Simulation summary

Task: estimate the r2SCAN result for Zr3TiZn2 in Cmmm.
Answer: Zr 4d electron count per atom (filled states) 3.4, occupied Zr 4d band center relative to the Fermi level -1.40 eV, Ti 3d electron count per atom (filled states) 2.9, occupied Ti 3d band center relative to the Fermi level -1.04 eV, Zn 3d electron count per atom (filled states) 9.9 and occupied Zn 3d band center relative to the Fermi level -7.05 eV

Task: estimate the r2SCAN result for YbPd3B in Pm-3m.
Answer: Yb 5d electron count per atom (filled states) 1.6, occupied Yb 5d band center relative to the Fermi level -3.75 eV, Yb 4f electron count per atom (filled states) 13.6, occupied Yb 4f band center relative to the Fermi level -0.74 eV, Pd 4d electron count per atom (filled states) 9.2 and occupied Pd 4d band center relative to the Fermi level -3.66 eV

Task: estimate the r2SCAN result for CsScSe₂O₆ in #62.
Answer: O 2p electron count per atom (filled states) 4.9 and oxygen 2p band centre (filled states only, valence band top at zero) -2.26 eV

Q: What does r2SCAN give for ZnPd₄Sr₂As₃ in #115?
A: The Pd 4d electron count per atom (filled states) is 9.4, the occupied Pd 4d band center relative to the Fermi level is -3.38 eV, the Zn 3d electron count per atom (filled states) is 10, the occupied Zn 3d band center relative to the Fermi level is -7.67 eV, the As 4s electron count per atom (filled states) is 1.7 and the occupied As 4s band center relative to the Fermi level is -11.53 eV.

Q: What does r2SCAN give for ZnRh₅Zr₂B₂ in #127?
A: The Zr 4d electron count per atom (filled states) is 2.9, the occupied Zr 4d band center relative to the Fermi level is -3.37 eV, the Rh 4d electron count per atom (filled states) is 8.3, the occupied Rh 4d band center relative to the Fermi level is -3.43 eV, the Zn 3d electron count per atom (filled states) is 10 and the occupied Zn 3d band center relative to the Fermi level is -7.21 eV.

Task: estimate the r²SCAN+rVV10 result for C₈H₈Br₂O₂ in #14.
Answer: C 2p electron count per atom (filled states) 2.7, carbon 2p band centre (filled states only, valence band top at zero) -5.56 eV, H 1s electron count per atom (filled states) 0.6, hydrogen 1s band centre (filled states only, valence band top at zero) -5.65 eV, O 2p electron count per atom (filled states) 4.1 and oxygen 2p band centre (filled states only, valence band top at zero) -4.91 eV

Q: What does r2SCAN give for Ni₂MgSb in #225?
A: The Ni 3d electron count per atom (filled states) is 9.1, the occupied Ni 3d band center relative to the Fermi level is -1.91 eV, the Sb 5s electron count per atom (filled states) is 1.6, the occupied Sb 5s band center relative to the Fermi level is -11.02 eV, the Sb 5p electron count per atom (filled states) is 4.1 and the occupied Sb 5p band center relative to the Fermi level is -4.93 eV.

Task: estimate the r2SCAN result for Ga₃Cu₄PdLa₂ in #115.
Answer: La 5d electron count per atom (filled states) 2.1, occupied La 5d band center relative to the Fermi level -2.41 eV, La 4f electron count per atom (filled states) 0.2, occupied La 4f band center relative to the Fermi level -1.77 eV, Pd 4d electron count per atom (filled states) 9.3 and occupied Pd 4d band center relative to the Fermi level -3.03 eV